Simulation summary

Calculations on Al$_2$W$_3$NbN$_6$ in R3 with PBEsol+SOC (remark: doubtful: it includes the strain energy of another functional's geometry) yield a formation energy of -0.66 eV per atom.
With PBEsol, we obtain for Ta$_2$ZrSiC$_4$ in P3m1 a density of states within about 0.2 eV of the Fermi level of 0.597 states/eV per atom, a shear modulus (Hill average) of 57.14 GPa, a Young's modulus (Hill average) of 155.8 GPa, an elastic constant C11 of 292.9 GPa, an elastic constant C12 of 126.3 GPa and an elastic constant C13 of 154.6 GPa.
With HSE06, we obtain for $\mathrm{Sn_{Ti}}$ in D022 Al$_3$Ti (1 in 9) a density of states within about 0.4 eV of the Fermi level of 0.317 states/eV per atom.
Calculations on Al$_{39}$MgMo$_8$ in C2 with HSE06 yield a density of states within about 0.4 eV of the Fermi level of 0.148 states/eV per atom.
Calculations on CoTa$_4$P(101) in P4/mcc (5.7 Å film) with HSE06 yield a density of states within about 0.2 eV of the Fermi level of 0.510 states/eV per atom.
Calculations on InTa$_5$ in C2/m with PBEsol yield a density of states within about 0.4 eV of the Fermi level of 0.855 states/eV per atom.
With rMS-RPBEl, we obtain for Al$_4$InPAs$_4$(010) in Cm (8.1 Å film) an ionization energy of 5.38 eV.
Calculations on Nb$_2$ZrC$_2$(100) in Immm (4.8 Å film) with HSEsol (remark: doubtful: it includes the strain energy of another functional's geometry) yield a surface energy of 3.54 J/m².
Calculations on RhIrW$_2$(110) in P4/mmm (5.8 Å film) with r2SCAN yield a density of states within about 0.2 eV of the Fermi level of 0.815 states/eV per atom.
Calculations on the (0001) surface of Fe2Al in P-3m1 (7.6 Å film) with r2SCAN yield a work function of 3.93 eV.
Calculations on Sb substituting for Te in Ba2OTe in P4/nmm (12.5% Sb) with PBEsol yield a net spin moment of the cell of 1 μB and a largest spin moment on one atom of 0.243 μB.
Calculations on Ir$_3$RuNi$_2$Ba$_3$As$_6$ in F222 with PBEsol+DMFT yield a largest lasting moment of a d shell in the paramagnet of 0.134 μB, a largest instantaneous moment of a d shell of 1.476 μB and a mass enhancement of the quasiparticles of 1.118.
Calculations on a neutral Rb-on-Fr antisite in Fr2RbNbTe4 in I-42m (32-atom cell, from the pure elements) with PBEsol yield a formation energy of -0.03 eV.
Calculations on $\mathrm{Fe_{Co}}$ in AlCuCoTa in P4mm (1 in 8) with SevenNet-l3i5 (machine-learned potential) yield a substitution energy of 0.27 eV.
With r2SCAN, we obtain for the (010) surface of HfZrN2 in C2/m (6.3 Å film) a density of states within about 0.2 eV of the Fermi level of 0.512 states/eV per atom.
Calculations on a neutral Cu-on-Al antisite in TiIrCuAl in F-43m (32-atom cell) with PBEsol yield a density of states within about 0.4 eV of the Fermi level of 0.672 states/eV per atom.